model 824159 of the silicon (001) surface with an extra 1 Ge, 1 P and 3 H
functional: PBEsol
energy relative to the starting structure: -2.59 eV